DFT results

When the reaction O-H* + HfCp2Me2 → O-Hf(C5H5)Me2* + CpH (HfCp2Me2 = bis(cyclopentadienyl)dimethylhafnium) at a full inhibitor layer of (dimethylamino)trimethylsilane (bound by SiMe3(NMe2) + H* → SiC3H9* + C2H7N; 2.5 per nm²), less one molecule per cell, on a-HfO2 slab with 6.7 surface OH per nm² (1.19 nm² slab cell, gas phase at 10 Pa) is calculated with transition-state theory on optB88-vdW//r2SCAN+rVV10 (remark: not checked against measurements; from a constrained structure, not a true saddle; one patch of a glass that a learned potential made; with estimated vibrations), the log10 of the rate constant from the adsorbed state in s⁻¹ at 250 °C is -11.1.

We ran transition-state theory on rev-vdW-DF2//r2SCAN+rVV10 on the reaction Ru(tmm)(CO)3 → Ru(tmm)(CO)2* + CO (Ru(tmm)(CO)3 = tricarbonyl(trimethylenemethane)ruthenium) at a full inhibitor layer of bis(dimethylamino)dimethylsilane (bound by SiMe2(NMe2)2 + H* → SiC4H12N* + C2H7N; 0.7 per nm²) on methylated amorphous SiO2 as a model for SiOCH, with 2.8 Si–CH3 nm⁻² and 1.4 OH nm⁻² (1.45 nm² slab cell, gas phase at 10 Pa) (remark: not checked against measurements; from a constrained structure, not a true saddle; one patch of a glass that a learned potential made; the constraint may raise the top; the slab may have a lower form; with estimated vibrations) and found that its log10 of the rate constant from the adsorbed state in s⁻¹ at 250 °C is -13.8.

We ran transition-state theory on optB88-vdW//r2SCAN+rVV10 on the reaction [C2H3O2]* + Hf(NEtMe)4 → NEtMe* + [C2H3O2]Hf(NEtMe)3 (Hf(NEtMe)4 = tetrakis(ethylmethylamido)hafnium) at a full inhibitor layer of acetic acid (bound by AcOH + NH2* → C2H3O2* + NH3; 4.3 per nm²), less one molecule per cell, on amorphous Si3N4 surface with 4.3 NH2 nm⁻² and 4.3 NH nm⁻² (1.16 nm² slab cell, gas phase at 10 Pa) (remark: not checked against measurements; crowded by its periodic images; from a constrained structure, not a true saddle; its edge-sharing tetrahedra may be unusually reactive; one patch of a glass that a learned potential made; the slab has a lower form; with estimated vibrations) and found that its log10 of the rate constant from the adsorbed state in s⁻¹ at 250 °C is -7.5.

We ran transition-state theory on optB88-vdW//r2SCAN+rVV10 on the reaction [C2H5S]* + Ru(tmm)(CO)3 → [C2H5S]Ru(tmm)(CO)2* + CO (Ru(tmm)(CO)3 = tricarbonyl(trimethylenemethane)ruthenium) at a full inhibitor layer of ethanethiol (bound by EtSH → C2H5S* + ½ H2; 6.3 per nm²) on pristine Ru(0001) (1.57 nm² slab cell, gas phase at 10 Pa) (remark: not checked against measurements; from a constrained structure, not a true saddle; with estimated vibrations) and found that its log10 of the rate constant from the adsorbed state in s⁻¹ at 250 °C is -35.4.

We ran transition-state theory on rev-vdW-DF2//r2SCAN+rVV10 on the reaction MoO2Cl2 → MoOCl2* + O* at a full inhibitor layer of acetic acid (bound by AcOH → C2H3O2* + ½ H2; 7.4 per nm²) on bare W(110) (1.48 nm² cell, gas at 10 Pa) (remark: not checked against measurements; from a constrained structure, not a true saddle; the adsorbed precursor is ionized, so this holds only at about one per cell; the inhibitors move aside, over an unknown barrier; the top may be a constrained point on the way into the layer; with estimated vibrations) and found that its log10 of the rate constant from the adsorbed state in s⁻¹ at 400 °C is -7.1.

When the reaction [C5H7O2]* + Mo(MeCp)(CO)2(NO) → [C5H7O2]Mo(MeCp)(CO)(NO)* + CO (Mo(MeCp)(CO)2(NO) = dicarbonyl(methylcyclopentadienyl)(nitrosyl)molybdenum) at a full inhibitor layer of acetylacetone (enol) (bound by Hacac → C5H7O2* + ½ H2; 3.3 per nm²) on pristine Mo(110) (1.54 nm² slab cell, gas phase at 10 Pa) is calculated with transition-state theory on optB88-vdW//r2SCAN+rVV10 (remark: not checked against measurements; an unconfirmed saddle; with estimated vibrations), the log10 of the rate constant from the adsorbed state in s⁻¹ at 250 °C is -14.3.

We ran transition-state theory on rev-vdW-DF2//r2SCAN+rVV10 on the reaction CF3C2H4SH → C3H4F3S* + H* (by S-H scission) on a-Al2O3 slab with 7.2 surface OH per nm² (1.11 nm² slab cell, gas phase at 10 Pa) (remark: this method missed its lab check on sticking probabilities; a lower path may exist; one patch of a glass that a learned potential made; the slab has a lower form; with estimated vibrations) and found that its log10 of the rate constant from the adsorbed state in s⁻¹ at 250 °C is 4.1.

We ran transition-state theory on HSE06-D3(BJ)//r2SCAN+rVV10 on the reaction [C2H3O2]* + HfCl4 → Cl* + [C2H3O2]HfCl3* at a full inhibitor layer of acetic acid (bound by AcOH + OH* → C2H3O2* + H2O; 4.1 per nm²), less one molecule per cell, on a-TiO2 slab with 4.1 surface OH per nm² (1.46 nm² slab cell, gas phase at 10 Pa) (remark: not checked against measurements; one patch of a glass that a learned potential made; with estimated vibrations) and found that its log10 of the rate constant from the adsorbed state in s⁻¹ at 250 °C is 3.8.

We ran transition-state theory on rev-vdW-DF2//r2SCAN+rVV10 on the reaction Ru(PhEt)(Et-chd) → Ru(PhEt)* + Et-chd (Ru(PhEt)(Et-chd) = (1-ethyl-1,4-cyclohexadiene)(ethylbenzene)ruthenium) on a-Ta2O5 slab with 4.7 surface OH per nm² (1.27 nm² slab cell, gas phase at 10 Pa) (remark: this method missed its lab check on sticking probabilities; a lower path may exist; a structure isn't fully relaxed; one patch of a glass that a learned potential made; the saddle may be that of another motion; the slab has a lower form; with estimated vibrations) and found that its log10 of the rate constant from the adsorbed state in s⁻¹ at 250 °C is -14.8.

When the reaction [C4H9S]* + Ru(EtCp)2 → EtCp* + [C4H9S]Ru(EtCp) (Ru(EtCp)2 = bis(ethylcyclopentadienyl)ruthenium) at a full inhibitor layer of butanethiol (bound by BuSH → C4H9S* + ½ H2; 5.6 per nm²), less one molecule per cell, on clean (100) surface of TiN (1.78 nm² slab cell, gas phase at 10 Pa) is calculated with transition-state theory on rev-vdW-DF2//r2SCAN+rVV10 (remark: not checked against measurements; from a constrained structure, not a true saddle; the reference layer relaxed to a lower form; with estimated vibrations), the log10 of the rate constant from the adsorbed state in s⁻¹ at 250 °C is -32.9.